{"compound": "Ta(HI)NI₂* on the N-terminated ε-TaN(10-11) surface", "method": "rev-vdW-DF2", "remark": "some starts fell apart, so it may be short-lived", "Ta-N bond length of the adsorbed species [Å]": 1.85}